formula, space group, system, functional, remark, largest local spin magnetic moment μ_spin [Bohr magnetons]
Pb2TiTaO6, P4/mmm, +1% uniaxial strain along [100], HSE06 hybrid DFT, doubtful, 0.000
Ti2NbVO8, "Pmmm, orthorhombic", -, HSE06 hybrid DFT, -, 1.254